{"formula": "α-cristobalite SiO2(101) with 4.9 Q3 silanols (single Si-OH) per nm²", "case": "reaction O-Ru(EtCp)* + H2O + H2O → O-Ru(OH)* + EtCpH + H2O (co-reactant's ligand exchange; following O-H* + Ru(EtCp)(dmpd) → O-Ru(EtCp)* + Hdmpd; the grafted Ru is bonded to one O and one OH of the surface; dmpd = 2,4-dimethylpentadienyl), 1.63 nm² cell", "xc": "r2SCAN+rVV10", "TS distance between the H and O atoms that become bonded [Å]": 1.08, "TS distance between the H and C atoms that become bonded [Å]": 1.79, "TS distance between the Ru and O atoms that become bonded [Å]": 2.07, "TS bond length of the shorter of the two O–H bonds that are cleaved [Å]": 1.37, "TS bond length of the longer of the two O–H bonds that are cleaved [Å]": 1.39, "TS bond length r(Ru–C), shortest of 5 bonds broken in the reaction [Å]": 2.11}